Computed values

LiZrRuP (F-43m) was studied in RPA@r²SCAN, where its ΔH<sub>f</sub> equals -0.6 eV/atom.

Within PBEsol+D3, PNO<sub>2</sub>F<sub>6</sub> (Cmmm) (at 1 gigapascals) (remark: doubtful: it relaxed to a cell whose proportions differ from the given one's by over 8%; without LO-TO splitting) is found to have a highest-frequency Γ mode without LO–TO splitting of 2369 cm-1.

Within LDA, Ba<sub>3</sub>OTe<sub>2</sub> (P-3m1) (remark: doubtful: it includes the strain energy of another functional's geometry) is found to have a ΔH<sub>f</sub> of -1.9 eV/atom.

Within DD-PBE0, TeS2 (R-3m) (-3% biaxial strain in the (0001) plane) is found to have a computed minimum direct band gap of 1.044 eV.

Within r²SCAN, Li<sub>5</sub>Cl<sub>4</sub>F (R-3m) is found to have a computed band gap E<sub>g</sub> of 6.4 eV.

PbCd<sub>4</sub>Se<sub>5</sub> (Imm2) (shear strain of +5.4% between the [100] and [010] directions) was studied in PBEsol+D3(BJ), where its energy difference ΔE with respect to the unstrained lattice equals 1.461 meV per atom and its τ<sub>shear</sub> equals 0.296 GPa.

Within r²SCAN, SrNb<sub>2</sub>S<sub>6</sub> (C2/m) is found to have a d<sub>avg</sub> (S site to first-shell neighbours) of 2.420 angstrom.

Within r²SCAN+D3(BJ), 1T-VSe2 (P-3m1) (+1.6% biaxial strain in the (0001) plane, other dimensions held) is found to have a min. optical phonon freq. at Γ (imag. as negative) of 111.4 cm-1.